First-principles data

Task: estimate the HSE06 result for a neutral Co interstitial in HfCoNiSi3 in R3m (24-atom cell, from the pure elements) (remark: doubtful: it includes the strain energy of another functional's geometry).
Answer: defect formation energy -0.53 eV

Q: What does PET-OMat-S (machine-learned potential) give for a neutral phosphorus vacancy (4-fold site) in Y₂MnNi₄P₃ in P4̄m2 (relative to the pure elements, supercell of 40 atoms)?
A: The defect formation energy is 3.70 eV.

Task: estimate the PBEsol result for neutral indium on the arsenic site in ordered In₀.₅Al₀.₅As₀.₅Sb₀.₅ in P3m1 (relative to the pure elements, supercell of 36 atoms) (remark: doubtful).
Answer: defect formation energy 2.15 eV

Task: estimate the PET-OMat-S (machine-learned potential) result for a neutral cobalt vacancy (site 1 of 2) in NbCo₂Sn in Pmma (relative to the pure elements, supercell of 32 atoms).
Answer: defect formation energy 0.21 eV

Q: What does PBEsol give for a neutral rhodium vacancy (4-fold site) in Sc₂Rh₅AlB₂ in P4/mbm (relative to the pure elements, supercell of 40 atoms)?
A: The defect formation energy is 2.83 eV.

Q: What does r²SCAN give for a neutral copper vacancy in PdNiCu in I4mm (relative to the pure elements, supercell of 27 atoms) (remark: doubtful: it includes the strain energy of another functional's geometry)?
A: The defect formation energy is 1.28 eV.

Q: What does r2SCAN+rVV10 give for neutral chlorine on the manganese site in Tl₂MnCl₂Br₄ in I4/mmm (relative to the pure elements, supercell of 36 atoms) (remark: doubtful: the cell's symmetry or starting geometry may have kept it from a lower structure)?
A: The defect formation energy is 7.05 eV.

Q: What does AM05 give for a neutral aluminum vacancy (site 2 of 2) in ordered Ga₀.₂₅Al₀.₇₅As in I4̄2m (relative to the pure elements, supercell of 32 atoms) (remark: doubtful: it includes the strain energy of another functional's geometry)?
A: The defect formation energy is 3.71 eV.